Crystal	Method	Shortest centre–ligand Cl–F bond length [Å]	Longest center-to-ligand Cl-F distance [Å]	IAO net atomic charge on the central chlorine atom [e]	QTAIM atomic charge q(Cl) at the central atom [e]
gaseous ClF3	PBE0-D3(BJ)	1.595	1.694	1.31	1.36